r2SCAN predicts that BaZn2AlSi (space group I4mm, no. 107) has an energy of formation of -0.3 eV per atom.

r²SCAN+rVV10 gives HgI2 (space group I41/amd) an energy of formation of -0.3 eV per atom. Experiment gives HgI2 (P42/nmc) a formation enthalpy of -25.3 kcal/mol (298 K).

r2SCAN predicts that Tm3Co11B4 (space group P6/mmm) has an energy of formation of -0.3 eV per atom.

r²SCAN+U+rVV10 gives vanadium(IV) fluoride (space group C2/m, no. 12) an energy of formation of -2.9 eV per atom. When VF4 (hexagonal) is measured, the formation enthalpy is -1403.3 kJ/mol, or -2.9088 eV/atom (298 K).

r²SCAN+rVV10 predicts that C6H8N3O9PPb (space group P-1, no. 2) has an energy of formation of -0.6 eV per atom.

r²SCAN+rVV10 gives SrAgBiTe3 (space group P21/m, no. 11) an energy of formation of -0.8 eV per atom.

r²SCAN+rVV10 gives C15H9BrCl2O (space group P-1, no. 2) an energy of formation of -0.1 eV per atom.

r2SCAN gives Pt2AgAu9 (space group P4/mmm, no. 123) an energy of formation of 0.0 eV per atom.

r²SCAN+rVV10 gives C24H14N2 (space group P21, no. 4) an energy of formation of 0.2 eV per atom.

r2SCAN gives CoRu3Ir12 (space group P4/mmm, no. 123) an energy of formation of 0.0 eV per atom.

r2SCAN gives CaIr4Ge2 (space group P42/mnm, no. 136) an energy of formation of -0.5 eV per atom.

r2SCAN gives Nb3Cr2Mn7 (space group R-3m, no. 166) an energy of formation of 0.1 eV per atom.

r2SCAN gives Gd2OsIrP2O2 (space group P-4m2, no. 115) an energy of formation of -2.1 eV per atom.

r²SCAN+rVV10 gives AsS2 (space group C2/m, no. 12) an energy of formation of -0.1 eV per atom.

r2SCAN gives LuPt2Be (space group Cmcm) an energy of formation of -1.1 eV per atom.

r²SCAN+rVV10 gives C13H8ClCuN5O (space group P21/m) an energy of formation of -0.1 eV per atom.

r2SCAN gives Zr4IrCu3 (space group R-3m, no. 166) an energy of formation of -0.4 eV per atom.

r2SCAN predicts that Y10PtAl3 (space group P63/mmc, no. 194) has an energy of formation of -0.4 eV per atom.

r2SCAN gives Sr6CuAg3 (space group P21/m) an energy of formation of -0.1 eV per atom.

r²SCAN+U gives Rb4PbCu3F12 (space group Im-3m, no. 229) an energy of formation of -2.4 eV per atom.

r2SCAN gives indium orthoniobate (space group Cmcm, no. 63) an energy of formation of -2.4 eV per atom.

r2SCAN gives Sc6Pd5Zn (space group Cmmm, no. 65) an energy of formation of -0.8 eV per atom.

r2SCAN gives Cu4Al (space group P21/m) an energy of formation of -0.2 eV per atom.

r²SCAN+rVV10 predicts that SrLaAuTe2S (space group Cmcm, no. 63) has an energy of formation of -1.6 eV per atom.

r²SCAN+U predicts that KCeCu2Cl8 (space group P-1, no. 2) has an energy of formation of -1.6 eV per atom.

r2SCAN predicts that TiP4 (space group C2/c) has an energy of formation of -0.5 eV per atom.

r²SCAN+rVV10 gives C11H10F2O2 (space group P-1, no. 2) an energy of formation of -0.4 eV per atom.

r2SCAN gives La4MgPt (space group F-43m, no. 216) an energy of formation of -0.5 eV per atom.

r2SCAN predicts that TlCu(SO4)2 (space group P-3, no. 147) has an energy of formation of -1.2 eV per atom.

r2SCAN predicts that YCoGa (space group P-62m, no. 189) has an energy of formation of -0.4 eV per atom.

r2SCAN predicts that ScFeC (space group Cmmm) has an energy of formation of -0.2 eV per atom.

r2SCAN gives ScZr2Al6 (space group P6/mmm) an energy of formation of -0.5 eV per atom.